{"formula": "rhombohedral Ti2MnZnO6", "sg": "R32, no. 155", "xc": "r2SCAN+U", "mass per unit volume [g/cm³]": 4.97}
{"formula": "rhombohedral Zn15CdCu20Mg4", "sg": "R-3m, no. 166", "xc": "r2SCAN", "mass per unit volume [g/cm³]": 7.84, "E_hull (compound itself excluded from the hull) [meV per atom]": 57, "E_coh [eV/atom]": 2.77, "electronic density of states at the Fermi level N(EF) [per eV per atom]": 0.23}
{"formula": "monoclinic Cs2Al2CH2Te3", "sg": "P2/c, no. 13", "xc": "r2SCAN", "mass per unit volume [g/cm³]": 3.94, "E_hull (compound itself excluded from the hull) [meV per atom]": 45, "E_coh [eV/atom]": 3.49}
{"formula": "monoclinic Pb13Ga2Y5", "sg": "P2/m, no. 10", "xc": "r2SCAN", "mass per unit volume [g/cm³]": 9.89, "E_hull (compound itself excluded from the hull) [meV per atom]": 54, "E_coh [eV/atom]": 3.51, "electronic density of states at the Fermi level N(EF) [per eV per atom]": 0.56}
{"formula": "Nb4MoC5", "sg": "R-3m", "xc": "r2SCAN", "mass per unit volume [g/cm³]": 7.92, "E_hull (compound itself excluded from the hull) [meV per atom]": 71, "E_coh [eV/atom]": 7.42, "electronic density of states at the Fermi level N(EF) [per eV per atom]": 0.42}
{"formula": "tetragonal Sn3AlLi", "sg": "P-4m2, no. 115", "xc": "r2SCAN+rVV10", "mass per unit volume [g/cm³]": 4.77, "E_hull (compound itself excluded from the hull) [meV per atom]": 58, "E_coh [eV/atom]": 3.23, "electronic density of states at the Fermi level N(EF) [per eV per atom]": 0.05}
{"formula": "hexagonal NiThSi", "sg": "P63/mmc, no. 194", "xc": "r2SCAN", "mass per unit volume [g/cm³]": 9.07, "E_coh [eV/atom]": 5.91, "electronic density of states at the Fermi level N(EF) [per eV per atom]": 0.709}
{"formula": "Hg2Si3O8", "sg": "P21/c", "xc": "r2SCAN", "mass per unit volume [g/cm³]": 5.01, "E_hull (compound itself excluded from the hull) [meV per atom]": 41, "E_coh [eV/atom]": 5.07}